{"compound": "CaTeO4 (calcium tellurate)", "space_group": "Pbcn", "system": "N atom occupying an O lattice site (NO) (next to 2 Te), 1/32 substitution", "method": "mBEEF", "total magnetization of the cell [μ_B]": 1, "largest local magnetic moment (spin contribution) [μ_B]": 0.617}
{"compound": "Sc8C2N3(1 1 0) surface", "space_group": "C2/m", "system": "5.5 Å thick film", "method": "PBEsol", "E_surf [J m-2]": 1.68}
{"compound": "Sc8C2Bi3Pb", "space_group": "Amm2", "method": "HSE06", "atomic volume [Å³ per atom]": 21.7}
{"compound": "PdCo(10-10) surface", "space_group": "P-3m1", "system": "4.6 Å thick film", "method": "WC", "DOS near EF (about ±0.2 eV) [states/eV per atom]": 1.418, "spin polarization ratio near the Fermi energy [%]": -51.70, "largest local magnetic moment (spin contribution) [μ_B]": 1.944}
{"compound": "BiPdCa", "system": "(110)-oriented slab, t ≈ 7 Å, outermost Ca atoms replaced with La", "method": "PBEsol", "⟨dNN⟩ [Å]": 2.844, "out-of-plane distance between the outermost atoms [Å]": 4.988, "substituent–host NN distance in the slab [Å]": 2.907}
{"compound": "Ru2Ba3NaO9", "space_group": "P-3m1", "system": "neutral Na self-interstitial (Na_i), relative to the pure elements, supercell of 30 atoms", "method": "PET-OMat-S (machine-learned potential)", "E_form [eV]": 0.63}
{"compound": "NbTaSnO6", "space_group": "Cm", "system": "neutral O vacancy (VO) (site 4 of 6), supercell of 27 atoms", "method": "HSE06", "calculated largest energy gap near the Fermi level [eV]": 1.647, "calculated occupied-unoccupied gap [eV]": 1.551, "total magnetization of the cell [μ_B]": 2, "largest local magnetic moment (spin contribution) [μ_B]": 1.001}
{"compound": "α-Bi2Rh(0 1 0) surface", "system": "3.4 Å thick film", "method": "HSE06", "remark": "doubtful: it includes the strain energy of another functional's geometry", "E_surf [J m-2]": 0.80}
{"compound": "WCa3N3(0001) surface", "space_group": "P6_3/m", "system": "5.0 Å thick film", "method": "PBEsol", "electron work function [eV]": 2.80}
{"compound": "TiZnBi", "space_group": "I4/mmm", "system": "(100) surface, 12.5 Å film", "method": "LDA", "electron work function [eV]": 3.77}
{"compound": "A15 SnTa3", "system": "Cd atom occupying a Sn lattice site (CdSn), 25% Cd doping", "method": "WC", "DOS near EF (about ±0.4 eV) [states/eV per atom]": 1.127}
{"compound": "PdAuAgSn2", "space_group": "P3m1", "method": "r2SCAN+SOC", "DOS near EF (about ±0.4 eV) [states/eV per atom]": 0.319}